DFT-PBEsol predicts that MnNiPt₆V (Fmm2) has a density of states within about 0.2 eV of the Fermi level of 0.876 states/eV per atom, a spin polarisation near the Fermi level of -19.36 % and a largest spin moment on one atom of 3.314 μB.